Simulation summary

Formula	Symmetry	System	Theory	Real part of the refractive index at 589 nm including spin-orbit effects (provided the direct gap exceeds the photon energy)	Birefringence at 589 nm (if below the direct band gap, with SOC)
Li11Ta3O9F4	Cm, No. 8	gap: HSE06, wavelength: 589, thickness: 500	r²SCAN with spin-orbit coupling, by independent particles and with the shift to HSE06's gap, at 589 nm	2.09	0.410